## triclinic ZnHgCd₂Te₄ [P1, no. 1]
evGW0@PBEsol results
computed energy band gap: 0.8 eV

## Cd2HgS3 [P1], In substituting for Hg, 1 in 6
DFT-r2SCAN results
unit-cell edge length a: 5.909 angstrom
b: 7.239 angstrom
unit-cell parameter c: 8.362 angstrom
⟨dNN⟩ (dopant site, 4-fold coordination): 2.505 angstrom
volume change per atom: 0.875 %

## orthorhombic Zn₃Sr [Pmmn, no. 59]
OFR2 results
computed energy band gap: 0.0 eV

## tetragonal PtTa [P4/mmm, no. 123], (101) face, 4.6 Å thick layer
EAM (force field) results
surface energy: 1.9 J/m2

## Mg2MnNi3 [P63/mmc]
DFT-r2SCAN results
polycrystalline shear wave velocity: 3.275 km/s
elastic Debye temperature θD: 456.1 K

## CoAuSn4 [R-3m], (10-10) surface, 7.7 Å film
DFT-r2SCAN results
mean nearest-neighbour (NN) spacing: 2.622 angstrom
distance between the top and bottom atomic planes of the slab: 6.886 angstrom
shortest interatomic contact: 2.481 angstrom

## L12 Ni3Sn [Pm-3m], Ca substituting for Sn, 1 in 8
DFT-PBEsol results
substitutional energy: 1.7 eV

## monoclinic Zn₃Hg₃Se₂Te₄ [Cm, no. 8], neutral Se antisite on the Te site (next to 3 Hg and 1 Zn), 36-site supercell, all Δμ = 0 relative to the elemental phases
SevenNet-0 (machine-learned potential) results
E_form: -0.1 eV

## tetragonal AlInTiHf [P4mm, no. 99], neutral Ti antisite on the Hf site, 32-site supercell, all Δμ = 0 relative to the elemental phases
DFT-HSE06 results
remark: doubtful: it includes the strain energy of another functional's geometry
E_form: -0.1 eV

## monoclinic Sc₃Te₄ [C2/m, no. 12], (110) face, 3.9 Å thick layer
SOGGA results
average DOS within approximately ±0.2 eV of the Fermi level: 1.115 states/eV per atom

## rhombohedral Lu₂Te₃ [R3̄, no. 148], (112̄0) face, 7.3 Å thick layer
DFT-HSE06 results
EA: 3.6 eV

## orthorhombic Nb₃Ag₂Se₆Te [Amm2, no. 38], (010) face, 5.1 Å thick layer
DFT-HSE06 results
remark: doubtful: it includes the strain energy of another functional's geometry
surface energy: 0.9 J/m2